First-principles data

| Formula | Space group | System | Theory | Result |
|---|---|---|---|---|
| Fe2PtNi | P4/mmm | - | PET-OMat-S (machine-learned potential) | elastic constant C44 117.8 GPa; highest zone-centre vibration of the computed cell 248.2 cm⁻¹; Poisson's ratio (Hill average) 0.279; longitudinal speed of sound in a polycrystal 4.936 km/s; transverse speed of sound in a polycrystal 2.734 km/s; elastic Debye temperature 389.6 K |
| In2PSb | P-4m2 | - | DFT (PBEsol) | elastic constant C44 30.81 GPa; highest zone-centre vibration of the computed cell 276.0 cm⁻¹; Poisson's ratio (Hill average) 0.298; Vickers hardness (empirical estimate) 3.682 GPa; longitudinal speed of sound in a polycrystal 3.989 km/s; transverse speed of sound in a polycrystal 2.139 km/s |
| AgNi2In | P4/mmm | - | MACE-MPA-0 (machine-learned potential) | elastic constant C44 85.16 GPa; highest zone-centre vibration of the computed cell 195.0 cm⁻¹; Poisson's ratio (Hill average) 0.341; longitudinal speed of sound in a polycrystal 4.303 km/s; transverse speed of sound in a polycrystal 2.114 km/s; elastic Debye temperature 288.0 K |
| FePdNiPt | P4/mmm | 1 + 1 superlattice | EAM (force field) | elastic constant C44 86.68 GPa; Poisson's ratio (Hill average) 0.358; longitudinal speed of sound in a polycrystal 4.385 km/s; transverse speed of sound in a polycrystal 2.060 km/s; elastic Debye temperature 293.4 K |